Computed values

Formula, Symmetry, Functional, E_form [eV per atom]
Nb₂Pd₃Pt₃, "C222, No. 21", r2SCAN, -0.60
Cs₂SiH₆, "Fm3̄m, No. 225", LDA, -0.38
Rh10NiPt, I4/mmm, SevenNet-l3i5 (machine-learned potential), -0.02
CsYCdCl₆, "P312, No. 149", LDA, -2.05